Computed values

1. a-InGaZnO4 (cooling rate 3 K/ps), O atom (neighbours Ga at 1.85 Å (which has 4 O), Ga at 1.88 Å (5 O), Zn at 1.94 Å (4 O)), quenched sample no. 1, free of defects, convolved with a 1 eV broadening function, energies calibrated on the observed peak of ZnO: r2SCAN with half a core hole (remark: not checked against measurements; a learned potential made the glass) peak cross-section of the O K-edge absorption (1st of 3 peaks) 1.31 Mb, peak cross-section of the O K-edge absorption (2nd of 3 peaks) 0.99 Mb, peak cross-section of the O K-edge absorption (3rd of 3 peaks) 0.45 Mb
2. (100) surface of Si0.5Ge0.5 with each dimer capped by OH at silicon and H at germanium, the groups alternating sides along the row, surface Si atom (bonded to O, Si and Ge, and to C of the adsorbate; 1.4 Å below the adsorbate-free surface's top heavy atom) beside reacted InMe3 (split into C2H6In (on Ge and O) and CH3 (on Si)), surface coverage 0.82 nm⁻²: r2SCAN on r2SCAN+rVV10 geometries (remark: one random arrangement of the alloy; other products may be lower) Bader charge of Si (ground state) 1.75 e, Bader charge of Si (with the core hole, counting its charge) 0.76 e